Simulation summary

[DFT (r2SCAN)] Mn3Pt2 (space group P4/mmm) (remark: not the ground state; doubtful): K0 = 147 GPa
[MACE-MPA-0 (machine-learned potential)] BaAuSn (space group P63/mmc): K0 = 33 GPa
[DFT-PBEsol] BaSrPdMg (space group R3m): K0 = 19 GPa
[DFT (LDA)] ZrRuFeSn (space group F-43m): K0 = 214 GPa
[DFT-PBEsol] AlIn3SnO8 (space group Cm): K0 = 121 GPa
[MACE-MPA-0 (machine-learned potential)] Ti5Ga (space group Cmmm): K0 = 113 GPa
[PET-OMAD-S (machine-learned potential)] NaGaGeSe3S (space group P1): K0 = 22 GPa
[DFT-PBEsol] WCoIrRh (space group I-4m2): K0 = 316 GPa
[DFT-PBEsol] V2Cu5Pd (space group C222) (remark: not the ground state): K0 = 172 GPa
[DFT-PBEsol] AuCuAl2Te4 (space group I-42m): K0 = 57 GPa
[DFT-PBEsol] Cd2HgSe2S (space group Cm): K0 = 54 GPa
[DFT-PBEsol] ScAlO3 (space group P21/m): K0 = 155 GPa [experiment: ScAlO3 (orthorhombic perovskite, Pnma): bulk modulus 232 GPa (298 K)]
[hybrid DFT (HSE06)] La2ZnSn (space group Pmm2): K0 = 48 GPa
[DFT-PBEsol] LuYO3 (space group P2/m): K0 = 157 GPa
[DFT-PBEsol] La2PtPdP2 (space group P-6m2): K0 = 120 GPa
[MACE-MPA-0 (machine-learned potential)] Li2InGaTe4 (space group I-42m): K0 = 27 GPa
[DFT-PBEsol] HfTi2Cu2NiAl3 (space group Amm2): K0 = 143 GPa
[DFT-PBEsol] Hf2Ir2BiSb (space group P-4m2): K0 = 160 GPa
[DFT-PBEsol] FrRbAg2TeSe (space group C2/m): K0 = 29 GPa
[PET-OMAD-S (machine-learned potential)] In2SnO5 (space group Cmcm): K0 = 146 GPa
[MACE-MPA-0 (machine-learned potential)] PtRh2Zn (space group Cmmm): K0 = 216 GPa
[DFT-PBEsol] Ti2IrRhSb2 (space group P-4m2): K0 = 165 GPa
[PET-OMAD-S (machine-learned potential)] Ga3AlP2N2 (space group Cmm2): K0 = 117 GPa
[PET-MAD-S 1.6 (machine-learned potential)] MgZr2Rh (space group P4mm): K0 = 81 GPa
[SevenNet-0 (machine-learned potential)] Ca2Cu (space group I4/mmm): K0 = 31 GPa
[DFT-PBEsol] Ag6TaNbS8 (space group P-4m2): K0 = 29 GPa
[PET-OMat-S (machine-learned potential)] Ti4PtCu (space group P4/mmm): K0 = 134 GPa
[GFN1-xTB (tight binding)] GeSi9 (space group R3m): K0 = 83 GPa
[EAM (force field)] Zr2AgAl (space group P4/mmm): K0 = 98 GPa
[DFT-PBEsol] Sr2AgGa (space group Amm2): K0 = 31 GPa
[DFT-PBEsol] SnFe3Ge2 (space group P6/mmm): K0 = 163 GPa
[GFN1-xTB (tight binding)] Al5P3As2 (space group Imm2): K0 = 69 GPa